First-principles data

MACE-MPA-0 (machine-learned potential) gives YRh2Sn (I4/mmm) (remark: doubtful: it relaxed to a cell whose proportions differ from the given one's by over 8%) a formation energy of -0.80 eV per atom.